DFT results

Q: What does RPBE give for gallium diffusion in the Ru lattice (remark: the same calculation in r2SCAN missed its lab check)?
A: The activation energy for diffusion (including any defect formation energy) is 4.36 eV.

Q: What does rev-vdW-DF2 give for H2O(ads) on Rh(211) with an initial EtCp coverage of 1.7 per nm² (surface cell area 1.78 nm²)?
A: The q_Bader(ads) is 0.00 e, the adsorption-induced work function shift Δφ is 0.00 eV and the harmonic ν_max of the adsorbate is 3556 cm^-1.

Q: What does HSE give for the Ba–Ta complex (Ba_Hf–Ta_Hf) in baddeleyite-type hafnium dioxide (charge -2, spin 1/2, about C1 symmetry, nucleus: Hf with 7 O at 2.04 to 2.23 Å, 3.38 Å from the atom with the most spin) (remark: hardly checked against measurements for such a metal; the isotropic part lacks core polarization)?
A: The ¹⁷⁷Hf A-tensor eigenvalue of smallest magnitude is 19.5 MHz, the intermediate-magnitude principal value of the ¹⁷⁷Hf hyperfine tensor is 20.3 MHz and the ¹⁷⁷Hf A-tensor eigenvalue of largest magnitude is 20.9 MHz.

Task: estimate the r²SCAN ΔSCF on r²SCAN+rVV10 geometries result for a Cl atom (bonded to Si; accepting 2 H bonds from O; Cl-Si 2.39 Å) of intact adsorbed SiH2Cl2 on hydroxylated MgO(111), with 13.1 bridging OH per nm² (coverage 1.09 per nm²) (remark: not checked against measurements; at best metastable, as a reacted form is lower; a bond of the surface opens).
Answer: Cl 2p3/2 binding energy minus that of Cl bonded to Si in gaseous SiH2Cl2 -5.42 eV, initial-state contribution to the Cl 2p3/2 core-level shift relative to Cl bonded to Si in gas-phase SiH2Cl2 -4.09 eV and electronic relaxation part of the chlorine 2p3/2 XPS shift, referenced to Cl attached to Si in SiH2Cl2 vapour -1.33 eV

Q: What does PBEsol on HSE06 geometries give for the Y–vacancy complex (Y_Al–Vac_N) in wurtzite aluminium nitride (P63mc) (charge 0, spin 1/2, about Cs symmetry, nucleus: Al with 3 N at 1.87 to 1.92 Å, 2.93 Å from the atom with the most spin)?
A: The ²⁷Al nuclear quadrupole coupling constant (NQCC) is 7.71 MHz and the spin density integrated over the atom's Voronoi cell is 0.217 electrons.

Task: estimate the LAK on r²SCAN geometries result for an O atom (bonded to 4 Zn; 2.75 Å from the defect) at an O vacancy holding one H (charge -1; as H on metal; the missing O was bonded to 1 In and 3 Zn; nearest metals Zn at 1.3 Å, In at 2.0 Å, Zn at 2.1 Å, Zn at 2.3 Å and Zn at 3.1 Å) in amorphous In-Zn mixed oxide with a molar In-to-Zn ratio of 1:3 (remark: such values missed their lab check; a learned potential made the glass; it may ionize in a larger cell; metals trap two of the electrons, and in HSE06 such forms are almost never as stable as charge +1).
Answer: ¹⁷O C_Q 1.34 MHz

Task: estimate the HSE06 on r²SCAN geometries result for wurtzite CdSe (P6₃mc) in which 2.78% of the Cd sites hold In, a dopant density of 4.9×10²⁰ cm⁻³ (periodically arranged neutral impurities, cell dimensions from r2SCAN+rVV10 for the undoped crystal, no spin-orbit interaction) (remark: this method missed its lab check).
Answer: m*_opt ∥ c (undoped host, rigid bands, same n) 0.294 m_0 and optical mass tensor component normal to c for undoped host bands rigidly filled to the same electron density 0.326 m_0

Q: What does optB86b-vdW on r²SCAN geometries give for a Ga-on-W substitution in trigonal tungsten semicarbide (W2C) (P-31m) (chemical potentials bounded by the elemental phases or spontaneous vacancy formation, competing compounds not considered) (remark: not checked against measurements)?
A: The heat of solution of bulk gallium at the W-rich limit is 1.69 eV and the heat of solution of bulk gallium at the C-rich limit is 1.61 eV.

Q: What does RPBE give for S substituting for Ti at the coincidence interface of C54 TiSi2(001) with N-terminated TiN(111) (one solute atom per 1.38 nm², matched at 7:19 surface cells, rotated by 4.2°, TiN strained by -3.1% and -3.6%, with a the shortest axis and c the longest) (remark: the same calculation in r2SCAN missed its lab check; an idealized interface, with no sites tried inside the TiN; may depend strongly on the coverage; the host has moments that may be an artifact; the conductor would break within itself first; the fracture surfaces are metastable)?
A: The Rice-Wang change in work of separation per solute atom, solute on the TiSi2 fracture surface (negative if embrittling) is -3.60 eV.

Task: estimate the HSE06 ΔSCF on r²SCAN geometries result for a Ga atom (neighbours O at 1.83, 1.84 and 1.85 Å; H at 1.63 Å; nearest metal Ga at 3.07 Å; 1.63 Å from the defect) at an O vacancy holding one H (charge +1; as H on metal; the missing O was bonded to 1 In, 1 Ga and 2 Zn; nearest metals Ga at 1.8 Å, Zn at 2.2 Å, In at 2.5 Å, Zn at 2.9 Å and Ga at 3.2 Å) in amorphous indium gallium zinc oxide with an atomic ratio of In:Ga:Zn = 1:1:2 (remark: not checked against measurements; a learned potential made the glass; without the cell's charged background, about 0.2 eV higher per unit of positive charge).
Answer: Ga 2p core-level binding energy shift relative to the Ga average in the defect-free film 0.22 eV

Task: estimate the harmonic transition-state theory on r²SCAN+rVV10//rev-vdW-DF2 result for *Ir(CH2CHCH2) → *Ir(CH2CHCH) + *H over Ir(100) (remark: the same calculation in rev-vdW-DF2 missed its lab check on barriers).
Answer: log10 k_fwd (s⁻¹) at 200 °C 11.1, log10 k_fwd (s⁻¹) at 300 °C 11.4, log10 k_fwd (s⁻¹) at 400 °C 11.7 and log₁₀(k_−1/s⁻¹), reverse step, per site with θ = 1 for each reacting adsorbate, T = 300 °C 7.2

Q: What does r²SCAN give for a Si dangling bond (backed by two O and one Si) with Al in place of the Si near the interface of SiO2 on Si(110) (1.4 Å into the amorphous SiO2 from interface 1) (remark: one site in one model; shallow levels aren't counted)?
A: The stable charge q for EV ≤ EF ≤ EC of Si is 0.00 e.

Task: estimate the r²SCAN result for Co migration by the interstitial mechanism in cubic Sc2O3 (Ia-3) (path: the lowest for long-range travel, charge +1) (remark: the supercell may bias an open shell's anisotropy; not checked against measurements).
Answer: minimum eigenvalue of ΔPij = Pij(saddle) − ⟨Pij(ground state)⟩, averaged over orientations, P being the elastic dipole tensor (positive for expansion) -2.8 eV, intermediate principal component of the activation elastic dipole, saddle point minus orientation-averaged ground state (positive if it expands the crystal) 7.7 eV and maximum eigenvalue of the elastic dipole difference P_saddle − ⟨Pgs⟩, with ⟨ ⟩ the average over orientations (positive = expansive) 9.3 eV

Q: What does HSE06 on r²SCAN geometries give for an In atom (bonded to 5 O; to 6 O without the defect; 3.32 Å from the defect) at interstitial H (charge -1; as a hydroxyl; nearest metals Ga at 2.3 Å, In at 2.6 Å, In at 2.8 Å, Ga at 3.0 Å and In at 3.3 Å) in amorphous In-Ga mixed oxide with a molar In-to-Ga ratio of 3:1 (remark: such values missed their lab check, which had only other elements; a learned potential made the glass; the structure isn't a minimum in HSE06; it may ionize in a larger cell; metals trap two of the electrons, and in HSE06 such forms are almost never as stable as charge +1; includes a lasting rearrangement of the glass)?
A: The ¹¹⁵In NQCC (C_Q) is 313 MHz.

Task: estimate the r²SCAN ΔSCF result for the Ca–H complex (Ca_Ga–H_i) in monoclinic gallia (charge 0, on the Ga site with 6 O at 1.94 to 2.07 Å, atom: Ca with 6 O at 2.15 to 2.32 Å, part of the defect) (remark: such values missed their lab check, which had only other elements).
Answer: Ca 2p core-level shift with respect to Ca_Ga in the -1 charge state 0.79 eV, initial-state contribution to the Ca 2p core-level shift relative to substitutional Ca on the Ga site in charge state -1 0.77 eV and final-state contribution to the Ca 2p core-level shift relative to Ca on the Ga site in charge state -1 0.02 eV

Q: What does rev-vdW-DF2 give for an ordered monolayer of C6H6O (R-OH → RO* + H*, R = phenyl, H* on a surface anion) on bare monoclinic ZrO2(001) (3.73 molecules per nm², 1 per cell) (remark: this kind of calculation missed its lab check; such tilts were far too large)?
A: The tilt angle of the tails relative to the surface normal is 5 degrees.

Task: estimate the r²SCAN ΔSCF result for an In atom (with a share of the trapped electrons; neighbours O at 2.11, 2.13, 2.38 and 2.56 Å; nearest metal In at 2.81 Å; 1.45 Å from the defect) at an O vacancy with one H 2.2 Å away (charge -1; as H on metal; the missing O was bonded to 2 In and 1 Ga; the metals nearest to the vacant site are In at 1.4 Å, In at 1.9 Å, Ga at 2.9 Å, Zn at 3.0 Å and Ga at 3.1 Å) in amorphous InGaZnO4 with a low mass density of 5.53 g cm⁻³ (remark: not checked against measurements; a learned potential made the glass; it may ionize in a larger cell; metals trap two of the electrons, and in HSE06 such forms are almost never as stable as charge +1; without the cell's charged background, about 0.2 eV higher per unit of positive charge).
Answer: In 3d core-level binding energy shift relative to the In average in the defect-free film -0.58 eV

Q: What does optB88-vdW//rev-vdW-DF2 give for the elementary step *SiBr2I → *SiBr2 + *I on tetragonal-phase MoSi2(110) with mixed Mo/Si termination (remark: not checked against measurements)?
A: The reaction energy with each species adsorbed separately is -0.35 eV.

Q: What does r²SCAN+rVV10 give for the reaction Si-CH3 + H2S → Si-SH + CH4 of one molecule with one Si-CH3 bond in carbon-doped oxide (SiCOH) with one CH3 for every three Si (amorphous Si30C10O55H30 model) (minimum from a search over such bonds) (remark: barely checked against measurements; the glass is a bond-switching model; probably about 0.2 eV too low, to judge by coupled cluster on molecules)?
A: The energy of the transition state with respect to the separated reactants (free molecule and glass) is 1.98 eV.

Q: What does r²SCAN give for a Ga atom (bonded to 4 O; 3.15 Å from the defect) at interstitial H (charge -1; as a hydroxyl; nearest metals Zn at 2.5 Å, Ga at 2.7 Å, Zn at 2.7 Å, In at 2.9 Å and In at 2.9 Å) in amorphous indium gallium zinc oxide with an atomic ratio of In:Ga:Zn = 2:1:3 (remark: such values missed their lab check; a learned potential made the glass; it may ionize in a larger cell; metals trap two of the electrons, and in HSE06 such forms are almost never as stable as charge +1; includes a lasting rearrangement of the glass)?
A: The ⁷¹Ga C_Q is -14.5 MHz and the ηQ is 0.87.

Task: estimate the HSE result for Bi on Ge's site next to a vacancy of Ge in diamond-cubic Ge (Fd-3m) (at the measured lattice, charge 0, spin 1/2, about Cs symmetry, nucleus: Ge with 3 Ge at 2.47 to 2.50 Å, with the most spin, mean of 2 alike) (remark: probably depends on the cell's size; sensitive to the k-mesh).
Answer: spin density integrated over the atom's Voronoi cell 0.197 electrons, net s-electron spin within the atom's projector augmented-wave sphere 0.030 electrons and Np↑ − Np↓ in the atom's PAW sphere 0.088 electrons

Task: estimate the r²SCAN+rVV10 result for adsorbed OH on clean NiO(100) (undissociated, 0.73 molecules/nm²) (remark: not checked against measurements; the gap nearly closes, so it's sensitive to the cell and method; no Hubbard U).
Answer: adsorption energy (negative if bound) -1.90 eV

Task: estimate the r²SCAN result for an O atom (bonded to 3 In and 1 Ga; 3.45 Å from the defect) at an O vacancy with one H 2.1 Å away (charge -1; as H on metal; the missing O was bonded to 3 In and 1 Zn; the metals nearest to the vacant site are In at 1.6 Å, In at 1.8 Å, Zn at 2.4 Å, In at 2.8 Å and In at 3.5 Å) in amorphous indium gallium zinc oxide with an atomic ratio of In:Ga:Zn = 10:1:1 (remark: such values missed their lab check; a learned potential made the glass; it may ionize in a larger cell; metals trap two of the electrons, and in HSE06 such forms are almost never as stable as charge +1).
Answer: ¹⁷O C_Q 2.88 MHz and ηQ 0.20

Task: estimate the DD-r²SCAN result for the N–O complex (N_C–O_C) in 4H-carborundum (P63mc) (hexagonal and quasi-cubic C sites, net spin 1 μB at charge 0 and 0 μB at charge -1, metastable configuration at charge 0) (remark: one charge is never the lowest (negative U); it has rearranged away from the named sites; from an extrapolated curve; such values missed their lab check).
Answer: relaxation energy in charge state -1, from the equilibrium geometry of charge state 0 1.02 eV

Task: estimate the rev-vdW-DF2 result for the reaction Hf(N(CH3)2)3(Cp)* → Hf(N(CH3)2)2(Cp)* + N(CH3)2* on Si-terminated HfSi(210) (axes b < c < a) (remark: this method puts whole depositions too far uphill).
Answer: reaction energy with each species adsorbed separately -1.54 eV

Task: estimate the HSE result for a Ni-on-Y substitution in C-type yttrium(III) oxide (Y site surrounded by 6 O atoms averaging 2.28 Å away, m_tot(q = -1) = 2 μB, m_tot(q = -2) = 1 μB, q = -1 not in its ground-state configuration) (remark: one vibration describes it poorly; the host also self-traps holes; such barriers missed their lab check, and real ones can be far lower).
Answer: activation barrier for capture of a hole at charge -2, Marcus model 1.22 eV

Task: estimate the GGA-PBEsol result for cubic elemental iron (Fe) (Im-3m) (under uniaxial tension along [110], all other stress components relaxed) (remark: past the first instability in PBEsol).
Answer: bond length d of the most stretched Fe–Fe pair at a tensile strain of 15% 2.627 Å, bond length d of the most stretched Fe–Fe pair at a tensile strain of 17.5% 2.664 Å, bond length d of the most stretched Fe–Fe pair at a tensile strain of 20% 2.702 Å, bond length d of the most stretched Fe–Fe pair at a tensile strain of 22.5% 2.740 Å, bond length d of the most stretched Fe–Fe pair at a tensile strain of 25% 2.780 Å and bond length d of the most stretched Fe–Fe pair at a tensile strain of 27.5% 2.822 Å

Q: What does r²SCAN give for a Ga atom (bonded to 4 O at 1.80 to 1.88 Å) (the 2nd highest in coupling of 3 such) in amorphous Ga-Zn mixed oxide with a molar Ga-to-Zn ratio of 1:2 (pristine structure from quench run 4) (remark: such values missed their lab check; a learned potential made the glass)?
A: The ⁷¹Ga C_Q is 14.6 MHz and the ηQ is 0.69.

Task: estimate the optB88-vdW//rev-vdW-DF2 result for loss of CH3C(CH2)CH3 from adsorbed Zr(CH3C(CH2)CH3)I3, giving ZrI3* + CH3C(CH2)CH3* on Al-terminated D023-ZrAl3(110) (remark: the same calculation in rev-vdW-DF2 missed its lab check; only an estimate, as no saddle converged).
Answer: Ea from the adsorbed reactant 0.92 eV

Task: estimate the PBEsol on HSE06 geometries result for a Cd-on-Si substitution in alpha-quartz silicon dioxide (charge +2, spin 2, about C2 symmetry, nucleus: Si with 4 O at 1.60 to 1.63 Å, 3.59 Å from the atom with the most spin, mean of 2 alike) (remark: a lower, rearranged state exists; the ground state is unsure).
Answer: spin density integrated over the atom's Voronoi cell -0.001 electrons

Q: What does harmonic transition-state theory on rev-vdW-DF2 give for Ni(CH2CHCH2)2* → Ni(CH2CHCH2)(CH2CHCH)* + H* on Ni-precovered Al/Ni-terminated NiAl(110) (22.4 Ni/nm²) (surface cell area 0.94 nm²) (remark: this method missed its lab check on clean surfaces' barriers; the surface itself rearranges; the layer rearranges into a higher form than its reference, and a lower one may exist; an adsorbed state may be short-lived; may be too fast, as any rise to the separated fragments isn't counted)?
A: The log10 k_fwd (s⁻¹) at 200 °C is 3.3, the log10 k_fwd (s⁻¹) at 300 °C is 4.8 and the log10 k_fwd (s⁻¹) at 400 °C is 5.9.

Q: What does r²SCAN-D4/SMD//B3LYP-D4 give for the aqueous oxidation of the Ge-Ge bond of Ge(OH)3-GeH3 (a cluster model of germanium) by H2O2 with F⁻ (3 further explicit waters, etchant at 1 mol/L, its parts already together, multistep oxidation) (remark: this method missed its lab check)?
A: The complexation free energy at 25 °C (reactant complex minus separated reactants) is 4.7 kJ/mol, the free energy of TS1 (Ge–O formation with H transfer) relative to the isolated reactants at 25 °C is 43.1 kJ/mol, the ΔG of the adduct intermediate with respect to the separate reactants at 25 °C is 40.1 kJ/mol, the relative free energy ΔG of transition state 2 (2 H transfers accompanying Ge–O formation and rupture of Ge–Ge and O–O) at 25 °C with the separated reactants taken as zero is 60.8 kJ/mol and the Gibbs free energy change from the separated reactants to the product complex at 25 °C is -354.1 kJ/mol.